Computed values

- wurtzite GeC (P63mc), (10-10) surface, 8.4 Å film, hydrogen-capped: revPBE+D3(BJ) ionization potential 4.40 eV
- PbSbAsO$_{6}$ (#149), (11$\bar{2}$0) surface plane, d$_{slab}$ = 10.3 Å: DFT (PBEsol) ionization potential 7.19 eV
- γ-CuBr, (110) surface plane, d$_{slab}$ = 15.8 Å: PW91 (remark: doubtful: the cells may differ in a second way, such as a distortion that only some of them made, so their differences needn't come from the stated change) ionization potential 5.27 eV
- B1 ZnO, (001) surface plane, d$_{slab}$ = 8.5 Å: DFT (PBEsol) ionization potential 5.20 eV [experiment: ZnO (P63mc): ionisation energy 7.7 eV (hole-blocking layer, quoted as HOMO level)]
- Zn$_{2}$SSe (#156), (11$\bar{2}$0) surface plane, d$_{slab}$ = 3.9 Å: PBE+D3(BJ) ionization potential 6.26 eV
- AlBAsSb (#160), (11$\bar{2}$0) surface plane, d$_{slab}$ = 5.8 Å: r2SCAN meta-GGA ionization potential 4.30 eV
- HP3-SiS$_{2}$, (110) surface plane, d$_{slab}$ = 13.3 Å: DFT (PBE) ionization potential 6.73 eV
- Ta$_{3}$N$_{5}$, (001) slab, film thickness ~10 Å: DFT (PBE) ionization potential 4.68 eV